Simulation summary

Formula	Case	Theory	Remark	Mo-I distance in the transition state (breaking bond) [Å]	Net Bader charge on the adsorbate in the transition state [e]	Zero-point correction to the forward barrier [eV]
the reaction MoO2I2* → MoO2I* + I* on Mo(321) precovered with 7.2 CO per nm²	1.11 nm² cell	rev-vdW-DF2	the saddle has no imaginary mode on a rigid slab; the surface itself rearranges; the layer rearranges into a higher form than its reference, and a lower one may exist	3.48	-1.83	-0.01